Simulation summary

NbSO in Pm / r²SCAN+D3(BJ) / mean distance from O to its 4 nearest neighbours: 2.223 Å / mean distance from S to its 4 nearest neighbours: 2.557 Å
Zn$_2$SO in Pm / DFT-HSE06 / mean distance from O to its 4 nearest neighbours: 2.021 Å / mean distance from S to its 4 nearest neighbours: 2.320 Å
AgZn$_2$AlS$_2$O$_2$ in Fmm2 / DFT-r2SCAN / mean distance from O to its 4 nearest neighbours: 2.077 Å
Cd$_2$Mg$_4$S$_5$O in Cm / DFT-r2SCAN / mean distance from O to its 4 nearest neighbours: 2.138 Å / mean distance from S to its 4 nearest neighbours: 2.472 Å
Cu$_2$Al$_2$S$_3$O in Pm / DFT-r2SCAN / mean distance from O to its 4 nearest neighbours: 1.991 Å / mean distance from S to its 4 nearest neighbours: 2.352 Å